Relaxed structures from a DFT study of a Si vacancy near the interface of HfO2/SiO2 on Si(110)

They can include metastable forms and reference structures, such as a clean host or a free molecule. Learned potentials proposed many of the starting structures, and made any amorphous part.

A periodic cell (H4Hf34O130Si121), relaxed in r2SCAN:
289
Lattice="10.8885 0 0 0 11.549 0 -0.6497 0.8591 35.8661" pbc="T T T"
Si 2.422 5.909 0.187
Si 8.039 6.067 0.329
Si 1.193 7.966 0.333
Si 6.746 8.055 0.313
Si 2.561 9.922 0.27
Si 6.782 4.028 0.387
Si 7.942 10.114 0.401
Si 2.619 2.204 0.522
Si 1.264 0.295 0.6
Si 6.531 0.452 0.575
Si 8.138 2.123 0.553
Si 1.132 4.005 0.587
Si 3.954 6.045 2.113
Si 5.335 7.994 2.232
Si 5.383 4.149 2.319
Si 9.364 6.061 2.324
Si 10.756 7.995 2.324
Si 3.907 9.883 2.265
Si 9.365 9.937 2.337
Si 3.964 2.258 2.432
Si 5.215 0.283 2.457
Si 10.807 0.252 2.513
Si 9.471 2.178 2.456
Si 10.726 4.139 2.497
Si 2.627 6.082 4.158
Si 6.653 7.99 4.215
Si 6.676 0.271 4.305
Si 2.578 2.248 4.33
Si 8.023 2.206 4.3
Si 6.698 4.163 4.274
Si 8.044 6.091 4.267
Si 1.219 7.985 4.265
Si 2.601 9.888 4.263
Si 8.039 9.899 4.291
Si 1.277 0.278 4.39
Si 1.241 4.184 4.359
Si 3.959 6.09 6.139
Si 5.322 0.292 6.221
Si 3.98 2.232 6.215
Si 9.406 2.228 6.222
Si 5.324 4.167 6.186
Si 9.391 6.097 6.207
Si -0.103 7.998 6.23
Si 5.325 8.006 6.154
Si 3.966 9.917 6.207
Si 9.401 9.915 6.243
Si 10.767 0.294 6.277
Si 10.762 4.173 6.279
Si 2.63 2.227 8.139
Si 8.029 2.235 8.136
Si 6.675 4.163 8.116
Si 2.639 6.087 8.121
Si 8.016 6.111 8.117
Si 6.64 8.035 8.099
Si 1.268 0.304 8.18
Si 6.664 0.301 8.155
Si 1.279 4.16 8.186
Si 1.276 8.021 8.157
Si 2.631 9.94 8.175
Si 8.04 9.931 8.191
Si 9.491 6.114 9.947
Si 9.463 2.233 10.005
Si 5.292 8.06 10.037
Si -0.093 0.317 10.093
Si 5.315 0.294 10.096
Si 3.934 2.224 10.096
Si 5.348 4.124 10.063
Si -0.104 4.184 10.096
Si 4.001 6.07 10.075
Si -0.083 8.051 10.085
Si 9.424 9.963 10.132
Si 3.865 9.982 10.216
Si 6.93 4.115 11.83
Si 8.162 6.076 11.823
Si 6.852 8.013 11.788
Si 2.376 2.276 11.906
Si 6.752 0.321 11.967
Si 8.195 2.146 11.958
Si 2.602 6.097 11.989
Si 1.278 8.009 12.026
Si 1.125 4.223 12.127
Si 0.888 0.49 12.219
Si 8.191 9.973 12.173
Si 2.414 10.086 12.233
Si 5.437 4.211 13.524
Si 3.884 2.47 13.595
Si 5.469 8.063 13.6
Si 5.225 0.59 13.703
Si 9.299 5.918 13.846
Si 4.123 6.118 13.764
Si 4.237 10.025 13.786
Si 9.537 1.83 13.889
Si -0.038 7.675 13.931
Si 10.601 3.977 14.129
Si 9.638 9.603 14.21
O 6.535 8.259 14.83
O -0.167 10.77 14.776
H 8.308 6.086 14.944
H 5.87 0.949 14.978
O 3.321 2.921 15.115
O 8.631 1.273 15.202
O 5.681 4.088 15.197
O 3.55 5.619 15.263
O 0.762 7.649 15.398
O 4.349 9.653 15.422
O 8.833 9.119 15.559
O 0.355 4.188 15.66
Si 4.144 4.175 15.807
Si 7.248 9.188 15.926
O 6.982 10.794 15.886
O 2.316 10.895 16.022
Si 0.699 11.001 16.137
Si 7.825 0.526 16.457
Si 3.389 9.845 16.673
O 0.519 0.88 16.817
Si 1.019 8.304 16.841
O 2.609 8.471 17.029
O 0.302 9.757 17.1
Si -0.123 4.297 17.194
O 6.785 1.439 17.344
O 9.419 5.199 17.331
O 4.086 4.054 17.391
O 6.878 8.564 17.351
O 8.893 11.487 17.532
O 10.403 2.88 17.867
O 4.199 10.216 18.029
O 1.038 4.925 18.132
O 0.44 7.483 18.066
Si 0.532 1.677 18.216
Si 8.622 5.678 18.631
O 7.036 5.85 18.552
O 1.967 2.145 18.839
Si 6.611 1.754 18.952
O 8.997 7.27 18.996
Hf 3.691 3.611 19.241
Hf 6.791 7.872 19.156
O 7.354 3.131 19.283
Si 10.524 7.71 19.431
Hf 9.188 10.948 19.398
O -0.027 0.788 19.494
O 4.706 7.974 19.549
Si 4.144 9.564 19.536
O 5.067 1.995 19.553
Si 1.172 5.203 19.739
O 7.337 0.537 19.8
O 7.761 9.508 19.828
O 2.747 5.43 19.925
O 8.966 4.959 20.048
O 10.435 9.205 20.047
O 2.672 9.774 20.132
O 0.33 6.511 20.306
O 5 4.738 20.372
O 5.246 10.208 20.526
O 0.531 3.95 20.564
Hf 6.957 4.493 20.667
Hf 1.544 1.463 20.996
O 3.009 2.866 21.02
O 6.611 6.669 20.955
Hf 4.377 6.589 21.316
O 9.032 11.217 21.431
Hf 6.906 10.751 21.475
O 3.107 11.995 21.742
Hf 4.55 2.026 21.939
Hf 10.038 4.674 21.901
O 6.342 3.004 21.991
O 2.989 7.904 21.954
O 0.661 11.169 21.978
O 9.452 7.377 22.093
Hf 2.401 9.97 22.115
Hf 9.916 9.372 22.227
O 7.993 4.987 22.488
O 7.701 9.175 22.52
O 5.633 11.929 22.567
O 9.425 2.882 22.684
O 3.39 5.522 22.742
O 1.002 2.098 22.803
Hf 7.625 7.082 22.788
O 0.872 8.732 22.948
O 0.509 5.471 22.984
O 5.513 7.378 23.036
Hf 10.106 0.85 23.201
Hf 1.735 6.935 23.419
O 3.733 2.833 23.653
Hf 7.54 2.895 23.698
O 3.742 9.973 23.704
O 8.186 0.963 23.807
O 9.706 10.468 23.861
O 5.952 4.653 24.406
Hf 3.987 4.79 24.485
Hf 4.946 11.633 24.534
Hf 4.829 8.452 24.583
O 6.242 10.071 24.63
Hf 1.872 2.243 24.697
O 8.281 6.716 24.723
O 6.013 1.835 24.752
O 3.282 7.061 24.794
O 0.146 1.106 24.983
O 3.103 0.731 25.22
O 2.065 4.226 25.226
O 0.635 6.767 25.342
Hf 8.227 10.508 25.402
O 7.92 3.488 25.606
Hf 7.118 5.413 25.99
O 5.821 7.05 25.962
O 9.675 9.202 25.979
Hf 9.756 7.317 26.1
O 8.825 12.02 26.45
O 3.871 5.372 26.614
O 4.452 9.196 26.569
O 5.236 11.775 26.601
Hf 6.421 2.302 26.703
Hf 1.731 5.631 26.755
O 1.558 2.016 26.856
Hf -0.149 12.049 27.03
O 7.339 9.805 27.077
O 4.376 2.531 27.159
O 8.549 6.106 27.302
O 1.701 10.81 27.346
Hf 3.217 0.77 27.377
O 6.204 4.237 27.375
Hf 4.418 7.297 27.433
O 0.118 4.659 27.548
O 2.4 7.5 27.583
Hf 5.671 10.168 27.883
O -0.191 7.429 27.977
Hf 1.088 9.021 28.253
Hf 4.376 4.143 28.402
O 2.438 4.519 28.435
O 6.792 1.633 28.498
O -0.471 1.746 28.46
O 10.364 10.45 28.472
Hf 1.005 3.026 28.683
O 5.309 8.468 28.907
Hf 9.751 5.673 28.965
O 4.88 6.025 29.004
O 4.262 11.41 28.985
O 2.604 1.812 29.231
O 8.019 11.284 29.646
O 8.237 4.61 29.704
Si 9.486 10.636 29.835
Si 7.286 1.148 29.946
O 0.185 4.345 30.113
O 1.718 8.964 30.062
O 4.64 3.275 30.319
O 9.202 9.165 30.339
Hf 4.079 1.12 30.559
O 8.317 2.179 30.619
O 9.714 6.729 30.646
Hf 5.337 7.203 30.611
O 6.002 0.898 30.89
O -0.511 11.488 30.876
O 7.2 7.542 31.032
Si 8.155 3.734 31.053
Si 8.765 7.894 31.211
O 3.978 8.392 31.351
Si 2.384 8.49 31.482
O 0.421 2.317 31.613
Si 0.043 3.904 31.689
Si 5.168 4.04 31.71
O 4.801 5.588 31.688
O 6.769 3.899 31.857
O 1.78 7.045 31.9
Si -0.238 0.909 32.125
O 9.376 4.079 32.088
O 3.271 11.786 32.109
O 1.085 4.668 32.659
O 1.997 9.515 32.662
O 8.979 8.335 32.757
O 4.427 3.135 32.854
O 9.29 1.16 32.959
Si 2.267 11.036 33.136
O 0.84 11.785 33.106
Si 1.279 6.207 33.179
O -0.186 6.642 33.674
Si 9.589 7.714 34.097
Si 9 1.224 34.541
Si 4.377 3.119 34.483
O 2.27 6.436 34.469
O 2.744 10.977 34.699
O 8.44 6.939 34.927
O 8.171 2.563 34.951
O 2.836 3.14 34.974
O 5.145 4.471 34.978
O -0.606 8.875 34.995
H 5.193 8.897 34.988
O 8.235 11.401 34.968
O 5.058 1.754 35.053
O -0.463 1.353 35.258
H -0.466 4.676 35.319

A periodic cell (H4Hf34O130Si121), relaxed in r2SCAN:
289
Lattice="10.8885 0 0 0 11.549 0 -0.6497 0.8591 35.8661" pbc="T T T"
Si 2.405 5.833 0.182
Si 6.764 3.943 0.35
Si 8.026 5.98 0.267
Si 1.188 7.892 0.323
Si 6.713 7.954 0.268
Si 2.551 9.849 0.254
Si 7.909 10.016 0.34
Si 6.501 0.357 0.522
Si 8.106 2.031 0.525
Si 2.589 2.116 0.468
Si 1.11 3.923 0.55
Si 1.234 0.207 0.57
Si 3.928 5.941 2.1
Si 5.306 7.887 2.193
Si 3.889 9.781 2.231
Si 5.358 4.047 2.283
Si 9.343 5.957 2.264
Si 10.732 7.893 2.288
Si 9.335 9.83 2.27
Si 5.182 0.188 2.398
Si 9.439 2.08 2.428
Si 3.93 2.161 2.38
Si 10.769 0.15 2.465
Si 10.703 4.035 2.465
Si 2.595 5.964 4.142
Si 6.644 0.165 4.236
Si 6.661 4.051 4.242
Si 8.011 5.973 4.2
Si 1.192 7.87 4.22
Si 6.618 7.869 4.171
Si 2.571 9.774 4.21
Si 7.997 9.785 4.211
Si 1.245 0.165 4.328
Si 2.544 2.138 4.279
Si 7.991 2.099 4.27
Si 1.208 4.069 4.338
Si 5.282 0.179 6.138
Si 3.911 5.953 6.136
Si 9.356 5.966 6.13
Si 5.285 7.863 6.115
Si 3.942 9.789 6.14
Si 9.358 9.788 6.148
Si 10.725 0.171 6.195
Si 3.938 2.118 6.168
Si 9.371 2.111 6.194
Si 5.292 4.043 6.163
Si 10.741 7.869 6.16
Si 10.722 4.05 6.26
Si 6.64 0.194 8.046
Si 7.999 5.958 8.039
Si 2.567 2.115 8.081
Si 8.013 2.114 8.123
Si 6.636 4.031 8.104
Si 2.577 5.936 8.126
Si 1.225 7.882 8.078
Si 6.603 7.867 8.058
Si 2.583 9.796 8.074
Si 7.975 9.79 8.069
Si 1.23 11.72 8.076
Si 1.2 4.026 8.207
Si 9.447 5.964 9.881
Si 5.223 11.737 9.909
Si 9.409 2.045 10.038
Si 3.864 2.13 10.044
Si -0.139 7.918 9.987
Si 5.223 7.857 9.985
Si 9.355 9.835 9.97
Si -0.112 11.7 9.969
Si 5.329 3.998 10.082
Si 3.885 5.895 10.129
Si 3.887 9.829 10.052
Si -0.149 3.989 10.184
Si 8.14 5.959 11.776
Si 6.743 7.864 11.762
Si 6.566 11.773 11.784
Si 2.336 2.024 11.878
Si 6.946 3.954 11.865
Si 1.28 7.993 11.878
Si 7.972 9.861 11.885
Si 8.143 1.912 12.014
Si 2.501 9.993 11.988
Si 2.476 5.965 12.11
Si 0.85 11.754 12.088
Si 0.661 4.308 12.484
Si 9.795 5.925 13.392
Si 5.08 0.494 13.562
Si 3.807 2.512 13.572
Si 5.447 4.18 13.554
Si 5.413 8.026 13.633
Si -0.133 8.084 13.708
Si 4.084 6.068 13.84
Si 4.1 9.945 13.757
Si 9.328 10.1 13.831
Si 9.149 1.087 14.08
Si 0.143 2.622 14.431
H 9.225 5.348 14.637
H 5.806 0.909 14.778
O 1.257 1.502 14.94
O 6.402 8.258 14.919
O 3.359 2.948 15.121
O 5.722 4.029 15.216
O 0.671 7.975 15.176
O 8.687 9.484 15.256
O 8.137 1.283 15.407
O 3.626 5.591 15.386
O 3.894 9.611 15.378
O 0.675 10.511 15.611
O 0.048 3.736 15.665
Si 4.217 4.129 15.896
Si 7.215 9.23 15.909
O 6.63 10.737 16.113
Si 1.348 11.921 16.074
Si 0.789 9.059 16.357
O 2.857 11.623 16.582
Si 7.467 0.48 16.662
Si 3.405 10.104 16.823
Si -0.215 4.282 17.156
O 2.186 9.077 17.176
O 9.396 5.277 17.308
O 7.15 8.499 17.329
O 0.482 0.795 17.351
O 4.14 3.916 17.473
O 10.563 8.82 17.507
O 6.431 1.365 17.56
O 8.645 11.543 17.669
O 1.052 5.074 17.801
O 10.331 3.026 18.112
O 4.409 10.06 18.094
Si 0.425 1.843 18.549
Si 8.647 5.773 18.639
O 7.054 5.915 18.585
O 9.039 7.363 18.977
Si 10.45 8.211 18.994
Si 6.464 1.787 19.134
O 1.886 2.306 19.081
Hf 6.832 7.94 19.153
O 7.259 3.162 19.312
Si 1.252 5.645 19.34
Hf 3.613 3.731 19.367
O 0.712 7.179 19.41
Hf 9.084 11.145 19.53
O 4.758 7.973 19.622
Si 4.188 9.548 19.638
O 2.827 5.61 19.651
O -0.175 1.033 19.837
O 4.968 2.05 19.793
O 7.687 9.613 19.886
O 7.234 0.621 20.014
O 10.335 9.465 20.022
O 8.942 5.036 20.052
O 2.702 9.851 20.159
O 0.522 4.668 20.384
O 4.989 4.813 20.492
Hf 6.977 4.56 20.685
O 5.203 10.168 20.736
O 6.691 6.738 20.979
Hf 1.632 1.442 21.142
O 2.984 2.977 21.176
Hf 4.503 6.68 21.41
Hf 6.895 10.739 21.626
O 8.998 11.268 21.571
Hf 10.089 4.798 21.89
O 3.199 12.031 21.864
Hf 4.598 2.119 22
O 6.388 3.08 22.042
O 9.568 7.333 22.045
O 3.076 7.97 22.002
O 0.733 11.185 22.037
Hf 9.987 9.392 22.224
Hf 2.486 9.995 22.172
O 8.043 5.029 22.51
O 9.478 2.942 22.641
O 7.833 9.153 22.571
O 5.684 12.023 22.634
O 3.437 5.591 22.785
Hf 7.731 7.103 22.803
O 1.027 2.164 22.863
O 0.568 5.528 23.015
O 0.932 8.752 22.956
O 5.613 7.429 23.081
Hf 10.135 0.895 23.23
Hf 1.806 6.971 23.468
O 3.762 2.909 23.745
Hf 7.614 2.964 23.713
O 3.807 10.015 23.775
O 8.263 1.043 23.904
O 9.774 10.486 23.881
O 6 4.723 24.433
Hf 4.033 4.842 24.533
Hf 4.91 8.502 24.635
O 6.334 10.136 24.592
Hf 5.006 11.694 24.582
O 8.363 6.759 24.747
O 6.058 1.909 24.776
Hf 1.922 2.298 24.765
O 3.365 7.13 24.834
O 0.197 1.135 25.019
O 3.162 0.772 25.268
O 2.095 4.285 25.285
O 0.708 6.812 25.373
Hf 8.313 10.53 25.421
O 7.983 3.546 25.628
Hf 7.177 5.462 26.011
O 5.889 7.097 26.002
O 9.79 9.245 26.026
Hf 9.826 7.358 26.127
O 8.877 12.027 26.502
O 4.543 9.251 26.609
O 5.334 11.811 26.637
Hf 6.48 2.354 26.72
O 3.911 5.422 26.654
Hf 1.765 5.675 26.821
O 1.617 2.04 26.894
O 7.398 9.767 27.052
Hf -0.088 12.058 27.053
O 4.425 2.562 27.18
O 8.604 6.151 27.33
Hf 3.284 0.791 27.415
O 6.248 4.288 27.384
O 1.758 10.838 27.386
Hf 4.483 7.342 27.468
O 0.16 4.656 27.576
O 2.473 7.554 27.614
Hf 5.778 10.199 27.929
O -0.093 7.401 27.989
Hf 1.137 9.041 28.268
Hf 4.422 4.174 28.414
O -0.412 1.744 28.492
O 6.823 1.709 28.529
O 2.481 4.544 28.48
O -0.494 10.44 28.479
Hf 1.054 3.035 28.713
Hf 9.788 5.668 28.98
O 4.922 6.055 29.031
O 5.386 8.501 28.95
O 4.329 11.433 29.012
O 2.651 1.817 29.265
O 8.022 11.307 29.593
O 8.269 4.62 29.731
Si 9.477 10.625 29.812
Si 7.316 1.177 29.957
O 0.21 4.338 30.138
O 1.731 8.962 30.086
O 4.694 3.285 30.31
O 9.118 9.162 30.294
Hf 4.12 1.13 30.595
O 8.362 2.186 30.638
O 9.763 6.751 30.639
Hf 5.362 7.202 30.648
O 6.048 0.911 30.917
O -0.519 11.45 30.872
Si 8.183 3.738 31.077
O 7.227 7.481 31.085
Si 8.782 7.888 31.204
O 3.992 8.388 31.372
Si 2.397 8.469 31.497
O 0.421 2.289 31.613
Si 0.062 3.878 31.705
Si 5.195 4.031 31.713
O 4.819 5.577 31.715
O 6.795 3.894 31.881
O 1.807 7.014 31.9
Si -0.237 0.875 32.113
O 9.402 4.078 32.116
O 3.293 11.752 32.115
O 1.118 4.629 32.67
O 9.033 8.348 32.737
O 1.997 9.483 32.68
O 4.429 3.078 32.809
O 9.28 1.109 32.931
Si 2.276 11.008 33.133
O 0.852 11.76 33.089
Si 1.298 6.173 33.175
O -0.173 6.606 33.657
Si 9.594 7.673 34.073
Si 4.358 3.036 34.441
Si 8.968 1.138 34.508
O 2.281 6.388 34.47
O 2.746 10.941 34.697
O 8.15 2.479 34.928
O 2.814 3.042 34.923
O 5.117 4.388 34.947
O 8.418 6.885 34.856
H 5.153 8.786 34.947
O 8.185 11.314 34.898
O 5.046 1.669 34.993
O -0.62 8.818 34.999
O -0.5 1.235 35.233
H -0.5 4.613 35.288

A periodic cell (H4Hf34O130Si121), relaxed in r2SCAN:
289
Lattice="10.8885 0 0 0 11.549 0 -0.6497 0.8591 35.8661" pbc="T T T"
Si 2.413 5.844 0.19
Si 8.034 5.991 0.314
Si 1.189 7.901 0.336
Si 6.728 7.971 0.307
Si 2.561 9.855 0.273
Si 6.774 3.953 0.39
Si 7.922 10.035 0.374
Si 2.602 2.126 0.497
Si 1.252 0.212 0.627
Si 6.512 0.374 0.55
Si 8.121 2.042 0.562
Si 1.12 3.931 0.565
Si 3.941 5.954 2.116
Si 5.319 7.903 2.229
Si 5.367 4.055 2.318
Si 9.353 5.972 2.309
Si 10.744 7.908 2.316
Si 3.896 9.794 2.261
Si 9.352 9.851 2.313
Si 5.196 0.197 2.429
Si 3.94 2.167 2.413
Si 10.795 0.163 2.548
Si 9.457 2.088 2.467
Si 10.715 4.048 2.481
Si 2.616 5.977 4.16
Si 8.019 5.987 4.246
Si 1.209 7.883 4.249
Si 6.633 7.891 4.21
Si 6.655 0.174 4.274
Si 2.559 2.144 4.316
Si 8.007 2.103 4.31
Si 1.226 4.079 4.347
Si 6.676 4.056 4.277
Si 2.585 9.789 4.253
Si 8.019 9.803 4.261
Si 1.258 0.175 4.44
Si 3.943 5.969 6.149
Si 5.301 0.185 6.187
Si 3.949 2.117 6.203
Si 9.385 2.109 6.242
Si 5.311 4.043 6.198
Si 9.374 5.98 6.172
Si 5.306 7.892 6.157
Si 10.755 7.885 6.191
Si 3.944 9.808 6.19
Si 9.38 9.806 6.21
Si 10.732 4.055 6.256
Si 10.75 0.181 6.353
Si 2.575 2.111 8.115
Si 6.68 4.036 8.123
Si 2.581 5.948 8.107
Si 8.016 5.978 8.085
Si 1.236 7.894 8.108
Si 6.646 7.895 8.088
Si 2.581 9.815 8.136
Si 6.656 11.736 8.105
Si 8.043 2.099 8.18
Si 1.217 4.028 8.174
Si 8.029 9.818 8.151
Si 1.223 11.73 8.318
Si 9.465 5.976 9.928
Si 3.933 2.139 10.015
Si -0.122 7.921 10.021
Si 5.239 7.865 9.979
Si 5.248 11.734 9.983
Si 9.44 2.071 10.113
Si -0.142 4.036 10.11
Si 5.334 4.028 10.054
Si 3.909 5.918 10.075
Si 3.904 9.811 10.089
Si 9.397 9.844 10.098
Si -0.083 11.724 10.358
Si 6.887 3.997 11.845
Si 8.13 5.951 11.798
Si 6.731 7.808 11.76
Si 2.488 2.231 11.869
Si 1.239 7.87 11.939
Si 6.6 11.74 11.862
Si 8.073 1.991 12.01
Si 2.539 5.933 12.041
Si 7.955 9.803 11.961
Si 2.584 9.794 12.093
Si 1.053 4.044 12.156
Si 1.395 11.801 12.383
Si 3.923 2.365 13.629
Si 5.449 4.105 13.588
Si 5.132 0.39 13.666
Si 5.474 7.905 13.667
Si 9.286 5.931 13.807
Si 4.088 5.982 13.823
Si -0.161 7.861 13.789
Si 4.204 9.8 13.81
Si 9.382 9.884 13.855
O 1.284 0.514 14.075
Si 9.178 1.554 14.09
Si 10.451 3.83 14.129
H 5.9 0.734 14.862
H 8.275 6.096 14.891
O 6.493 8.192 14.921
O 3.335 2.804 15.146
O 0.702 7.808 15.219
O 5.691 3.996 15.262
O 3.534 5.491 15.329
O 8.743 9.418 15.313
O 8.155 1.375 15.387
O 3.992 9.386 15.415
O 0.26 4.149 15.617
Si 1.317 11.695 15.657
O 0.46 10.326 15.815
Si 4.151 4.053 15.871
Si 7.255 9.181 15.932
O 6.726 10.709 16.121
O 2.786 11.423 16.311
Si 0.768 8.862 16.433
Si 7.524 0.499 16.619
O 0.667 1.217 16.671
Si 3.385 9.981 16.771
Si -0.084 4.423 17.162
O 2.198 8.943 17.181
O 7.159 8.45 17.347
O 9.476 5.343 17.368
O 6.467 1.366 17.512
O 4.09 3.928 17.455
O -0.303 8.518 17.578
O 8.733 11.582 17.594
O 1.143 5.181 17.914
O 10.486 3.062 17.972
O 4.36 10.079 18.06
Si 0.581 1.8 18.178
O 7.067 5.869 18.606
Si 8.659 5.741 18.685
O 1.982 2.225 18.907
Si 6.475 1.793 19.084
O 9.002 7.32 19.114
Si 10.436 8.118 19.119
Hf 6.839 7.915 19.176
O 7.271 3.16 19.294
Hf 3.61 3.716 19.335
O -0.013 0.836 19.39
Si 1.281 5.628 19.491
Hf 9.107 11.134 19.461
O 4.757 7.971 19.6
Si 4.18 9.545 19.6
O 4.972 2.051 19.736
O 0.665 7.119 19.684
O 2.86 5.637 19.798
O 7.692 9.617 19.841
O 7.246 0.619 19.946
O 10.332 9.458 20.015
O 8.97 4.971 20.076
O 2.691 9.811 20.128
O 0.566 4.532 20.424
O 4.993 4.754 20.494
Hf 6.975 4.534 20.695
O 5.205 10.19 20.672
Hf 1.6 1.395 20.989
O 6.662 6.702 20.978
O 2.936 2.932 21.095
Hf 4.446 6.637 21.359
O 9.017 11.316 21.501
Hf 6.89 10.769 21.561
O 3.162 12.014 21.752
Hf 4.561 2.103 21.942
Hf 10.086 4.707 21.897
O 0.697 11.18 21.948
O 6.375 3.046 22.03
O 3.051 7.955 21.988
O 9.534 7.391 22.051
Hf 2.46 9.98 22.13
Hf 9.966 9.409 22.2
O 8.049 5.021 22.512
O 7.785 9.188 22.528
O 9.447 2.895 22.637
O 5.643 12.015 22.598
O 1.007 2.12 22.757
O 3.399 5.578 22.767
Hf 7.708 7.111 22.789
O 0.914 8.766 22.94
O 0.522 5.538 23.001
O 5.584 7.415 23.062
Hf 10.123 0.881 23.192
Hf 1.773 6.975 23.45
O 3.743 2.894 23.681
Hf 7.576 2.93 23.715
O 3.778 10.015 23.733
O 8.23 1.005 23.873
O 9.755 10.489 23.854
O 5.977 4.696 24.42
Hf 4.011 4.83 24.504
Hf 4.971 11.685 24.55
Hf 4.879 8.493 24.597
O 6.292 10.129 24.591
Hf 1.89 2.288 24.693
O 8.328 6.761 24.735
O 6.041 1.888 24.774
O 3.329 7.116 24.817
O 0.178 1.141 24.976
O 3.125 0.779 25.223
O 2.074 4.27 25.239
O 0.673 6.814 25.36
Hf 8.277 10.549 25.394
O 7.957 3.532 25.62
Hf 7.151 5.454 25.996
O 5.859 7.087 25.978
O 9.736 9.252 26
Hf 9.792 7.365 26.116
O 8.864 12.043 26.472
O 3.891 5.406 26.627
O 4.5 9.236 26.577
O 5.265 11.806 26.611
Hf 6.455 2.346 26.719
Hf 1.75 5.665 26.779
O 1.587 2.048 26.856
O 7.363 9.821 27.047
Hf -0.111 12.068 27.03
O 4.407 2.562 27.175
O 8.577 6.147 27.315
Hf 3.248 0.801 27.384
O 6.232 4.279 27.383
Hf 4.449 7.335 27.439
O 1.733 10.839 27.354
O 0.139 4.676 27.555
O 2.434 7.538 27.593
Hf 5.718 10.201 27.895
O -0.148 7.438 27.988
Hf 1.115 9.046 28.259
Hf 4.399 4.175 28.41
O 6.821 1.654 28.506
O -0.435 1.754 28.469
O 2.46 4.549 28.452
O -0.498 10.465 28.482
Hf 1.031 3.044 28.683
O 5.34 8.502 28.919
Hf 9.767 5.681 28.969
O 4.899 6.058 29.01
O 4.287 11.435 28.991
O 2.625 1.83 29.24
O 8.035 11.293 29.645
O 8.255 4.615 29.712
Si 9.504 10.644 29.838
Si 7.307 1.16 29.954
O 0.197 4.344 30.119
O 1.731 8.972 30.072
O 4.666 3.29 30.315
O 9.211 9.174 30.345
Hf 4.095 1.134 30.572
O 8.339 2.185 30.633
O 9.735 6.738 30.646
Hf 5.351 7.218 30.621
O 6.021 0.91 30.895
O -0.493 11.486 30.886
O 7.217 7.543 31.031
Si 8.172 3.741 31.063
Si 8.78 7.898 31.211
O 3.987 8.4 31.364
Si 2.392 8.492 31.491
O 0.427 2.313 31.625
Si 0.056 3.899 31.692
Si 5.184 4.044 31.713
O 4.821 5.593 31.695
O 6.785 3.903 31.867
O 1.793 7.045 31.908
Si -0.224 0.904 32.137
O 9.392 4.087 32.098
O 3.288 11.781 32.119
O 1.11 4.656 32.654
O 1.996 9.515 32.668
O 4.434 3.114 32.836
O 8.988 8.32 32.762
O 9.301 1.136 32.97
Si 2.281 11.032 33.145
O 0.86 11.793 33.121
Si 1.292 6.193 33.178
O -0.178 6.614 33.67
Si 9.585 7.673 34.096
Si 8.979 1.15 34.546
Si 4.371 3.059 34.466
O 2.277 6.401 34.473
O 2.75 10.947 34.71
O 8.43 6.882 34.907
O 8.185 11.328 34.922
O 5.059 1.69 35.019
O 8.164 2.496 34.963
O 2.827 3.057 34.953
O 5.131 4.406 34.984
O -0.619 8.826 35.009
H 5.171 8.806 34.985
O -0.509 1.227 35.311
H -0.48 4.613 35.296
